- H-covered Si(001)-2×1, strained by −1.5% in its plane, reaction PH3(g) + H* → PH2* + H2(g) (exchange with a surface group; the two bonds swap partners) at a surface Si atom, 2.29 nm² cell: transition-state theory on RPBE//r²SCAN+rVV10 (remark: not checked against measurements) log10 of the rate of crossing the barrier in s⁻¹ (from the gas at 1 Torr, per free site, 400 °C) -14.5, log10 of the rate of crossing the barrier in s⁻¹ (from the gas at 1 Torr, per free site, 600 °C) -10.4, log10 of the rate of crossing the barrier in s⁻¹ (from the gas at 1 Torr, per free site, 800 °C) -7.8, log10 of the rate of crossing the barrier in s⁻¹ (from the gas at 1 Torr, per free site, 1000 °C) -6.0
- non-crystalline In-Zn oxide of metal composition In:Zn = 1:1, O atom (neighbours Zn at 2.07 Å (which has 4 O), In at 2.13 Å (5 O), In at 2.14 Å (5 O), In at 2.14 Å (5 O); 2.26 Å from the defect) at an O vacancy (charge +2; the missing O was bonded to 4 In; nearest metals In at 2.3 Å, In at 2.3 Å, In at 2.3 Å, In at 2.5 Å and In at 3.3 Å): LAK on r²SCAN geometries (remark: such values missed their lab check; a learned potential made the glass; the structure isn't a minimum in HSE06; includes a lasting rearrangement of the glass; the sign means little, as η is near 1) quadrupole coupling C_Q of ¹⁷O 2.00 MHz, field-gradient asymmetry η 0.97
- wurtzite AlN, V_N-Si_Al pair, most stable configuration of each charge state: HSE06 hybrid DFT (remark: not checked against measurements) change in formation energy at a hydrostatic volume change of -1.5% (charge +1, Fermi level at the valence band top) -55 meV, change in formation energy at a hydrostatic volume change of +1.5% (charge +1, Fermi level at the valence band top) 44 meV, change in formation energy at -2% biaxial strain in the (001) plane (charge +1, Fermi level at the valence band top) -297 meV, change in formation energy at +2% biaxial strain in the (001) plane (charge +1, Fermi level at the valence band top) 178 meV, change in formation energy at -1% strain under uniaxial stress along [100] in the most favourable orientation (charge +1, Fermi level at the valence band top) -104 meV, change in formation energy at +1% strain under uniaxial stress along [100] in the most favourable orientation (charge +1, Fermi level at the valence band top) 5 meV
- amorphous InGaZnO4 (cooled at 270 K/ps), O atom (bonded to 2 In and 1 Ga; 2.65 Å from the defect) at interstitial H (charge -1; as a hydroxyl; nearest metals Zn at 2.4 Å, Ga at 2.4 Å, Ga at 2.5 Å, In at 2.7 Å and Zn at 2.7 Å): r2SCAN meta-GGA (remark: not checked against measurements; a learned potential made the glass; the structure isn't a minimum in HSE06; it may ionize in a larger cell; metals trap two of the electrons, and in HSE06 such forms are almost never as stable as charge +1; without the cell's charged background, about 0.2 eV higher per unit of positive charge; with the core hole its sign may differ) initial-state O 1s binding-energy shift (relative to its element's mean in the defect-free film) -0.17 eV, initial-state O 1s binding-energy shift (relative to the same atom without the defect) 0.07 eV
- α-quartz SiO2, N_O-B_Si pair, Q = 0, S = 1, ~C1: HSE06 hybrid DFT (remark: the ground state is unsure; HSE06, which gave the structure, may spread the hole too far) net spin on all the B atoms -0.02 electrons, net spin on all the N atoms 1.75 electrons, net spin on all the O atoms 0.25 electrons, net spin on all the Si atoms 0.02 electrons
- amorphous HfO2 with 6.7×10¹⁴ OH/cm², reaction OH* + PhSH → SPh* + H2O (PhSH = benzenethiol), in-plane cell area 1.19 nm², pressure of the gas 10 Pa: transition-state theory on r²SCAN+rVV10 (remark: this method missed its lab check on sticking probabilities; an approximate top, which may be no true saddle; one patch of a glass that a learned potential made; the product can fall back, so it assumes a further step that takes 1 s; with estimated vibrations) log10 of the net rate per site in s⁻¹, ignoring competing reactions (150 °C) -3.4, log10 of the net rate per site in s⁻¹, ignoring competing reactions (250 °C) -5.2, log10 of the net rate per site in s⁻¹, ignoring competing reactions (350 °C) -4.2, log10 of the net rate per site in s⁻¹, ignoring competing reactions (450 °C) -3.3
- Zr in place of Al at the 180° domain wall on (21-30) in wurtzite AlN, an IDB* with a kink every 2½ cells, whose step moves those kinks, charge +1, one defect per 82 Å² of wall: r²SCAN+rVV10 (remark: not checked against measurements) barrier for the same area of wall without the defect 1.025 eV
- HCO adsorbate on Cu(111): r²SCAN+rVV10//rev-vdW-DF2 (remark: the same calculation in rev-vdW-DF2 missed its lab check) formation energy (against CH4(g), H2O(g) and H2(g)) 2.57 eV
- aluminum (111) surface, bare before adsorption, with 1.2 × 10¹⁴ N atoms/cm² adsorbed, in-plane supercell area: 0.83 nm2: r²SCAN+rVV10 (remark: a rebuilt layer, which a real surface needn't reach) mean Bader charge after the modification (surface Al bonded to 1 N of the added atoms) 0.63 e, mean length of the intact back bonds to Al before the modification (surface Al bonded to 1 N of the added atoms) 2.835 Å, mean length of the intact back bonds to Al after the modification (surface Al bonded to 1 N of the added atoms) 2.844 Å
- clean Mo(110), Cl atom (in ClW; bonded to W) of reacted WCl5 (split into ClW (on Mo) and 4 × Cl (on Mo)), surface concentration Γ = 0.89 nm⁻²: r²SCAN on r²SCAN+rVV10 geometries (remark: other products may be lower; a charge-transfer final state, so the main line may lie higher) Bader charge of Cl (with the core hole, counting its charge) 0.01 e, adsorbate's gain of Bader electrons with the core hole (which overstates the charge transfer) 0.92
- amorphous Ga2O3, O atom (bonded to 3 Ga; 2.92 Å from the defect) at an O vacancy (charge 0; the missing O was bonded to 3 Ga; nearest metals Ga at 1.2 Å, Ga at 1.9 Å, Ga at 2.5 Å, Ga at 3.3 Å and Ga at 3.4 Å): HSE06 on r²SCAN geometries (remark: such values missed their lab check; a learned potential made the glass; includes a lasting rearrangement of the glass) quadrupole coupling C_Q of ¹⁷O 5.52 MHz
- amorphous Al2O3, reaction Al-O + CH3OH → Al-OCH3 + H-O of one molecule with one Al-O bond, at one 1.73 Å bond picked for a low transition state, with the attacked Al bonded to 4 O, and the leaving O to 3 Al at angles of 127° and 134° to the bond, in the product: r²SCAN+rVV10 (remark: a learned potential made the glass; other bonds change too; the attacked bond doesn't fully break) Bader charge of the attacked Al 2.51 e, Bader charge of the leaving O -1.48 e, Bader charge of the molecule's O -1.35 e, Bader charge of the transferred H 0.62 e